First-principles data

compound	method	remark	result
hexagonal TaB2 (0001) on top of cubic InP (111)B, coincidence cell 2	r2SCAN+rVV10	this method failed a lab check: work of separation	work of separation per unit area 3.57 J/m^2
tetragonal NbPd3 (101) on top of trigonal CaMg2As2 (0001)	r2SCAN+rVV10	this method failed a lab check: work of separation	work of separation per unit area 2.16 J/m^2
P63/mmc WSe2(0001) on P63mc ZnO(0001)A	r2SCAN+rVV10	-	work of separation per unit area 0.578 J/m^2; minimum distance across the interface d_min 2.75 Å; interface dipole -0.662 eV
I4/mmm Sm2O2Te(101) on P63/mmc MoSe2(0001)	r2SCAN+rVV10	-	work of separation per unit area 0.535 J/m^2; minimum distance across the interface d_min 3.09 Å; interface dipole -1.82 eV
cubic NiAl (110) on top of orthorhombic Te2SO7 (110)	r2SCAN+rVV10	this method failed a lab check: work of separation	work of separation per unit area 1.22 J/m^2
tetragonal Cu2CdSnS4 (001) on top of tetragonal AgLaOS (001)	r2SCAN+rVV10	-	work of separation per unit area 1.12 J/m^2; minimum distance across the interface d_min 2.30 Å; interface dipole 0.176 eV
trigonal HfTe2 (0001) on top of orthorhombic NiSi (001)	r2SCAN+rVV10	-	work of separation per unit area 0.640 J/m^2; minimum distance across the interface d_min 2.62 Å; ΔΦ (film relative to the substrate) 0.207 eV
orthorhombic LaRhO3 (100) on top of cubic AgCl (110)	r2SCAN+rVV10	-	work of separation per unit area 1.49 J/m^2; minimum distance across the interface d_min 2.08 Å; interface dipole 0.197 eV